First-principles data

crystal & symmetry & case & method & result \\
\hline
cubic double perovskite strontium aluminum tantalate & - & In-for-Sr substitution, 12.5% In & LDA & total magnetization of the cell 0.981 Bohr magnetons; highest spin magnetic moment among all atomic sites 0.442 Bohr magnetons \\
PdNi2Sn4 & R-3m & (10-11) surface, 10.6 Å film & HSE06 & near-Fermi-level density of states (DOS, window half-width ≈ 0.2 eV) 0.350 states/eV per atom \\